Simulation summary

Compound; System; Theory; Remark; Initial-state Ga 1s binding-energy shift (relative to its element's mean in the defect-free film) [eV]; Initial-state Ga 1s binding-energy shift (relative to the same atom without the defect) [eV]
a-InGaZnO4 (cooling rate 3 K/ps); "Ga atom (bonded to 4 O; 3.58 Å from the defect) at interstitial H (charge -1; as H on metal; nearest metals In at 1.8 Å, Zn at 1.9 Å, Zn at 2.1 Å, Zn at 2.3 Å and In at 3.2 Å)"; r2SCAN; "not checked against measurements; a learned potential made the glass; usually not the lowest form at this charge; includes a lasting rearrangement of the glass; without the cell's charged background, about 0.2 eV higher per unit of positive charge; with the core hole its sign may differ"; 0.14; 0.12